Calculated properties

formula; space group; theory; remark; result
Al4ZrSiO10; Amm2; DFT-PBEsol; -; "orientationally averaged electronic relative permittivity εr,∞ 3.454; static refractive index n(0) averaged over directions 1.859"
BaSrSn2O4; Pmm2; DFT-PBEsol; doubtful; "orientationally averaged electronic relative permittivity εr,∞ 5.336; static refractive index n(0) averaged over directions 2.310"
BaSrIn2I6; R3; DFT-PBEsol; -; "orientationally averaged electronic relative permittivity εr,∞ 4.436; static refractive index n(0) averaged over directions 2.106"
NaLiBe2P2; P-3m1; DFT (LDA); -; "orientationally averaged electronic relative permittivity εr,∞ 8.842; static refractive index n(0) averaged over directions 2.974"
LiSc2BiO6; R3; r²SCAN+D3(BJ); -; "orientationally averaged electronic relative permittivity εr,∞ 4.538; static refractive index n(0) averaged over directions 2.130"
InAl2NP2; Imm2; SG4; doubtful; "orientationally averaged electronic relative permittivity εr,∞ 8.953; static refractive index n(0) averaged over directions 2.992"
BeZnTe2; Pmc21; DFT-PBEsol; -; "orientationally averaged electronic relative permittivity εr,∞ 8.147; static refractive index n(0) averaged over directions 2.854"
LaAlB2O6; R-3; DFT-PBEsol; -; "orientationally averaged electronic relative permittivity εr,∞ 3.516; static refractive index n(0) averaged over directions 1.875"
Ca2Pd2TeSeO12; C2; DFT-PBEsol; -; "orientationally averaged electronic relative permittivity εr,∞ 5.230; static refractive index n(0) averaged over directions 2.287"
HfGe2SiO8; Immm; DFT-PBEsol; -; "orientationally averaged electronic relative permittivity εr,∞ 4.378; static refractive index n(0) averaged over directions 2.092"
AgAuB2O4; C2; N12; -; "orientationally averaged electronic relative permittivity εr,∞ 3.559; static refractive index n(0) averaged over directions 1.886"
Rh2As2TeSe; P21; DFT-PBEsol; doubtful; "orientationally averaged electronic relative permittivity εr,∞ 23.60; static refractive index n(0) averaged over directions 4.858"
MgGePAs; I212121; DFT-PBEsol; doubtful; "orientationally averaged electronic relative permittivity εr,∞ 10.84; static refractive index n(0) averaged over directions 3.292"
RbKGe2H6; Pm; DFT-PBEsol; -; "orientationally averaged electronic relative permittivity εr,∞ 3.984; static refractive index n(0) averaged over directions 1.996"
KNaTl2O2; Cm; SOGGA; -; "orientationally averaged electronic relative permittivity εr,∞ 5.339; static refractive index n(0) averaged over directions 2.311"
LiAg2PSe4; I-42m; DFT-PBEsol; doubtful; "orientationally averaged electronic relative permittivity εr,∞ 8.479; static refractive index n(0) averaged over directions 2.912"
Cd2V2O7 (cadmium pyrovanadate); C2/m; DFT-PBEsol; -; "orientationally averaged electronic relative permittivity εr,∞ 4.765; static refractive index n(0) averaged over directions 2.183"
SrPo (strontium polonide); Fm-3m; SG4; -; "orientationally averaged electronic relative permittivity εr,∞ 7.351; static refractive index n(0) averaged over directions 2.711; birefringence (ne − no) 0.000"
Ag2GaBO4; I-4; DFT-PBEsol; doubtful; "orientationally averaged electronic relative permittivity εr,∞ 5.365; static refractive index n(0) averaged over directions 2.316"
HfSi2C3; Imm2; HLE16; doubtful; "orientationally averaged electronic relative permittivity εr,∞ 9.055; static refractive index n(0) averaged over directions 3.009"
CaUO4; R-3m; DFT (LDA); -; "orientationally averaged electronic relative permittivity εr,∞ 6.236; static refractive index n(0) averaged over directions 2.497; birefringence (ne − no) -0.343"
Rb2KTa3O9; P3m1; DFT-r2SCAN; -; "orientationally averaged electronic relative permittivity εr,∞ 4.835; static refractive index n(0) averaged over directions 2.199; birefringence (ne − no) -0.034"
KAgZrF6; P312; AK13; -; "orientationally averaged electronic relative permittivity εr,∞ 1.938; static refractive index n(0) averaged over directions 1.392"
Sn5GeSi6N16; P1; DFT-PBEsol; -; "orientationally averaged electronic relative permittivity εr,∞ 5.261; static refractive index n(0) averaged over directions 2.294"